Computed values

formula, space group, system, theory, remark, ¹⁷O A_iso [MHz], "oxygen-17 anisotropic hyperfine constant b, defined by A∥ = a + 2b [MHz]", nuclear quadrupole coupling constant of ¹⁷O [MHz], integrated spin magnetization in the atom's Voronoi volume [electrons]
monoclinic HfO₂, P2₁/c, "Si–O defect pair (Si_Hf–Oᵢ), charge +1, spin 1/2, about C1 symmetry, nucleus: O with 1 Si at 1.77 Å and 2 Hf at 2.08 to 2.18 Å, 2.28 Å from the atom with the most spin", PBEsol on HSE06 geometries, -, -12.7, -19.5, -2.59, 0.121
alpha-quartz O₂Si, -, "Si-site Cu, charge +1, spin 2, about C2 symmetry, nucleus: O with 1 Si at 1.65 Å and 1 Cu at 1.74 Å, 1.74 Å from the atom with the most spin, mean of 2 alike", DD-PBE0 on HSE06 geometries, "a lower, rearranged state exists", -18.3, -15.0, 5.77, 0.474
alpha-Al₂O₃, -, "N–H defect pair (N_O–Hᵢ), charge -1, spin 1/2, about C1 symmetry, nucleus: O with 4 Al at 1.86 to 1.97 Å and 1 H at 2.02 Å, 2.02 Å from the atom with the most spin", PBEsol on HSE06 geometries, this charge is never the stable one, -39.4, -9.42, 2.05, 0.055